Calculated properties

crystal  space group  case  functional  result
MnPdGe  P-62m  (10-10) surface, ending in Mn over Ge  DFT-r2SCAN  sphere-integrated magnetisation of the outermost manganese atoms 4.01 μ_B
(010)-oriented Hf2MoO6 surface  P-1  Hf-terminated, with O beneath  r²SCAN+U  sphere-integrated magnetisation of the outermost molybdenum atoms 0.99 μ_B
(31-1)-oriented Ba2LaMoO6 surface  C2/m  O-terminated, with O and O beneath  r²SCAN+U  sphere-integrated magnetisation of the outermost molybdenum atoms 0.43 μ_B
(101)-oriented Sr2Pb2EuCu3O8 surface  P4/mmm  terminated by a half layer of Eu, with PbO beneath  DFT-r2SCAN  sphere-integrated magnetisation of the outermost europium atoms 6.18 μ_B; sphere-integrated magnetisation of the outermost copper atoms 0.46 μ_B
(100)-oriented spinel magnesium chromite surface  -  terminated by a half layer of Cr, with 2 O beneath  r²SCAN+U  sphere-integrated magnetisation of the outermost chromium atoms 2.05 μ_B
(111)-oriented Nb2Co7 surface  Fmmm  terminated by a half layer of Co, with Nb beneath  DFT-r2SCAN  sphere-integrated magnetisation of the outermost cobalt atoms 1.99 μ_B
(10-10)-oriented MnCo3Ga2 surface  P-3m1  MnCo2Ga-terminated, with Co2Ga2 beneath  DFT-r2SCAN  sphere-integrated magnetisation of the outermost manganese atoms 3.82 μ_B; sphere-integrated magnetisation of the outermost cobalt atoms 1.63 μ_B
(11-21)-oriented YRu3Si2 surface  P6/mmm  terminated by a half layer of Ru, with YRu2Si2 beneath  DFT-r2SCAN  sphere-integrated magnetisation of the outermost ruthenium atoms 0.94 μ_B
(110)-oriented Ga2AlVO6 surface  C2/c  O-terminated, with V beneath  r²SCAN+U  sphere-integrated magnetisation of the outermost vanadium atoms 1.37 μ_B
Fe6GaGe  P4/mmm  (112) surface, ending in Fe6GaGe over Fe6GaGe  DFT-r2SCAN  sphere-integrated magnetisation of the outermost iron atoms 2.82 μ_B
(001)-oriented Ag2Co3(P2O7)2 surface  P-1  O-terminated, with Ag beneath  r²SCAN+U  sphere-integrated magnetisation of the outermost cobalt atoms 2.67 μ_B
C15 ZrFe2  Fd-3m  (100) surface, ending in half a plane of Zr over 2 Fe  DFT-r2SCAN  sphere-integrated magnetisation of the outermost zirconium atoms 0.80 μ_B; sphere-integrated magnetisation of the outermost iron atoms 2.81 μ_B